With MACE-MPA-0 (machine-learned potential), we obtain for Ru6SiSb (P4/mmm) a formation enthalpy of 0.12 eV/atom. With GGA-PBEsol, we obtain for Mg2Cd2S2TeSe (Pm) a formation enthalpy of -0.86 eV/atom. Calculations on Lu2GeTe (I-42d) with PET-OMat-S (machine-learned potential) yield a formation enthalpy of -0.58 eV/atom. With rev-vdW-DF2, we obtain for HfPtS3Te (P3m1) a formation enthalpy of -1.01 eV/atom. Calculations on PtAg2CuAl4 (P3m1) with DFT-LDA (remark: doubtful: it includes the strain energy of another functional's geometry) yield a formation enthalpy of -0.36 eV/atom. With MACE-MPA-0 (machine-learned potential), we obtain for V6TeSe (P3) a formation enthalpy of -0.11 eV/atom. Calculations on Y2ScInN4 (C2/m) with DFT-LDA (remark: doubtful: it includes the strain energy of another functional's geometry) yield a formation enthalpy of -1.58 eV/atom. Calculations on HgMnSSe (Cm) with SevenNet-l3i5 (machine-learned potential) yield a formation enthalpy of -0.34 eV/atom. With r²SCAN, we obtain for U2Cr3Si (P6_3/mmc) a formation enthalpy of 0.07 eV/atom. With SevenNet-l3i5 (machine-learned potential), we obtain for Rb2TiBr5 (P4/mmm) a formation enthalpy of -1.58 eV/atom. Calculations on InGa2 (I4/mmm) with PET-OMat-S (machine-learned potential) yield a formation enthalpy of 0.05 eV/atom. With DFT-LDA, we obtain for MoCu3 (Pmmn) (remark: doubtful: it includes the strain energy of another functional's geometry) a formation enthalpy of 0.33 eV/atom. Calculations on Cu9In2Ge (I4/mmm) (I4/mmm order with 56% unlike pairs) with PET-OMat-S (machine-learned potential) yield a formation enthalpy of 0.03 eV/atom. Calculations on WSn3S3Se5 (Pm) with rev-vdW-DF2 yield a formation enthalpy of -0.38 eV/atom. With MS1, we obtain for Cd3Zn2Se2Te3 (Imm2) (remark: doubtful: it includes the strain energy of another functional's geometry) a formation enthalpy of -0.50 eV/atom. With PET-OMat-S (machine-learned potential), we obtain for ReNiSn (P-43m) a formation enthalpy of 0.46 eV/atom. Calculations on rutile TiO2 (P42/mnm) with GGA-PBEsol yield a formation enthalpy of -3.09 eV/atom. Experimentally, TiO2 (P42/mnm) has a formation enthalpy of -944 kJ/mol (rutile, 298 K). Calculations on ZrTiVN3 (P3m1) with PET-OMat-S (machine-learned potential) yield a formation enthalpy of -1.49 eV/atom. Calculations on SnGe12Si (R3m) with DFT-LDA (remark: doubtful: it includes the strain energy of another functional's geometry) yield a formation enthalpy of 0.03 eV/atom. With MS1, we obtain for LiFeI4 (P2/m) (FM) (remark: doubtful: it includes the strain energy of another functional's geometry) a formation enthalpy of -0.60 eV/atom. Calculations on Ag2Zn3Tl3 (R32) with DFT-LDA yield a formation enthalpy of 0.23 eV/atom. With GGA-PBEsol, we obtain for TiMnIrRu (P-43m) a formation enthalpy of -0.41 eV/atom. With optB88-vdW, we obtain for Pb4GeTe5 (R-3m) (remark: doubtful: it includes the strain energy of another functional's geometry) a formation enthalpy of -0.36 eV/atom. With r2SCAN+D3(BJ), we obtain for Al4TeSeS2 (P1) a formation enthalpy of -0.81 eV/atom. Calculations on Co2AgPd (P21/m) with HSE (remark: doubtful: it includes the strain energy of another functional's geometry) yield a formation enthalpy of -0.05 eV/atom. With MS2, we obtain for Cu2BiInSe4 (I-42m) a formation enthalpy of -0.22 eV/atom. Calculations on SnPb12Si (R3m) with PET-OMat-S (machine-learned potential) yield a formation enthalpy of 0.32 eV/atom. With r2SCAN+D3(BJ), we obtain for C7H7BrO4 (P-1) a formation enthalpy of -0.55 eV/atom. Calculations on BiGaCl6 (R-3) with PET-OMat-S+D3(BJ) (machine-learned potential) yield a formation enthalpy of -1.27 eV/atom. With DFT-LDA, we obtain for μ-phase Ta7Ni6 (remark: doubtful: it includes the strain energy of another functional's geometry) a formation enthalpy of -0.27 eV/atom. Calculations on MgMnCoPt (P-42m) with GGA-PBEsol yield a formation enthalpy of -0.17 eV/atom. With GGA-PBEsol, we obtain for La8Sc2Sb2SeS3 (C2/m) a formation enthalpy of -1.15 eV/atom.